Simulation summary

a-InZnO (In:Zn = 1:2), O atom (bonded to 1 In and 3 Zn; 3.88 Å from the defect) at an O vacancy (charge +2; the missing O was bonded to 3 In and 1 Zn; nearest metals In at 2.2 Å, Zn at 2.2 Å, In at 2.5 Å, In at 2.5 Å and Zn at 3.2 Å)
functional: HSE06 on r2SCAN geometries
remark: such values missed their lab check; a learned potential made the glass; includes a lasting rearrangement of the glass
nuclear quadrupole coupling constant C_Q of ¹⁷O: -0.98 MHz

melt-quenched amorphous InGaZnO$_{4}$ (quench rate 3 K/ps), O atom (bonded to 2 In and 1 Ga at 1.93 to 2.20 Å), non-defective cell, melt-quench realization 6
functional: r2SCAN with semicore states
remark: such values missed their lab check; a learned potential made the glass
nuclear quadrupole coupling constant C_Q of ¹⁷O: 3.83 MHz

a-GaZnO (Ga:Zn = 5:1), O atom (neighbours Ga at 1.80 Å (which has 4 O), Ga at 1.80 Å (4 O); 2.58 Å from the defect) at an O vacancy with one H 2.9 Å away (charge -1; as H on metal; the missing O was bonded to 3 Ga; the metals nearest to the vacant site are Ga at 1.5 Å, Ga at 1.6 Å, Ga at 2.1 Å, Ga at 3.1 Å and Ga at 3.5 Å)
functional: HSE06 on r2SCAN geometries
remark: such values missed their lab check; a learned potential made the glass; metals trap two of the electrons
nuclear quadrupole coupling constant C_Q of ¹⁷O: -7.00 MHz
electric field gradient asymmetry parameter: 0.10

amorphous indium gallium zinc oxide with an atomic ratio of In:Ga:Zn = 2:3:1, O atom (bonded to 1 In and 2 Ga; 3.34 Å from the defect) at interstitial H (charge -1; as H on metal; nearest metals In at 1.7 Å, Zn at 2.7 Å, Zn at 2.9 Å, Ga at 3.3 Å and Ga at 3.8 Å)
functional: HSE06 on r2SCAN geometries
remark: such values missed their lab check; a learned potential made the glass; usually not the lowest form at this charge; includes a lasting rearrangement of the glass
nuclear quadrupole coupling constant C_Q of ¹⁷O: 4.21 MHz

amorphous indium gallium zinc oxide with an atomic ratio of In:Ga:Zn = 1:2:1, O atom (bonded to 2 In and 1 Ga; 3.11 Å from the defect) at interstitial H (charge -1; as a hydroxyl; nearest metals Ga at 2.3 Å, Ga at 2.3 Å, Zn at 2.8 Å, Zn at 3.0 Å and In at 3.0 Å)
functional: LAK on r2SCAN geometries
remark: such values missed their lab check; a learned potential made the glass; metals trap two of the electrons, and in HSE06 such forms are almost never as stable as charge +1; includes a lasting rearrangement of the glass
nuclear quadrupole coupling constant C_Q of ¹⁷O: 3.60 MHz

amorphous In-Ga-Zn oxide (In:Ga:Zn = 1:1:2), O atom (bonded to 2 In and 1 Zn; to 2 In and 2 Zn without the defect; 1.67 Å from the defect) at interstitial H (charge -1; as a hydroxyl; nearest metals Zn at 2.5 Å, Zn at 2.6 Å, Zn at 2.6 Å, Zn at 2.6 Å and In at 2.7 Å)
functional: HSE06 on r2SCAN geometries
remark: such values missed their lab check; a learned potential made the glass; it may ionize in a larger cell; metals trap two of the electrons, and in HSE06 such forms are almost never as stable as charge +1; includes a lasting rearrangement of the glass
nuclear quadrupole coupling constant C_Q of ¹⁷O: 2.82 MHz

amorphous Ga-Zn oxide (Ga:Zn = 1:1), O atom (bonded to 2 Ga and 1 Zn; 3.55 Å from the defect) at interstitial H (charge -1; as a hydroxyl; nearest metals Ga at 2.4 Å, Ga at 2.6 Å, Zn at 2.7 Å, Ga at 2.8 Å and Ga at 2.8 Å)
functional: HSE06 on r2SCAN geometries
remark: such values missed their lab check; a learned potential made the glass; metals trap two of the electrons
nuclear quadrupole coupling constant C_Q of ¹⁷O: 6.04 MHz

a-GaZnO (Ga:Zn = 2:1), O atom (bonded to 2 Ga and 1 Zn; 2.58 Å from the defect) at an O vacancy with one H 2.8 Å away (charge -1; as H on metal; the missing O was bonded to 2 Ga and 1 Zn; the metals nearest to the vacant site are Ga at 1.5 Å, Ga at 1.5 Å, Zn at 2.6 Å, Ga at 3.5 Å and Zn at 3.5 Å)
functional: r²SCAN
remark: such values missed their lab check; a learned potential made the glass; metals trap two of the electrons
nuclear quadrupole coupling constant C_Q of ¹⁷O: 5.59 MHz
electric field gradient asymmetry parameter: 0.66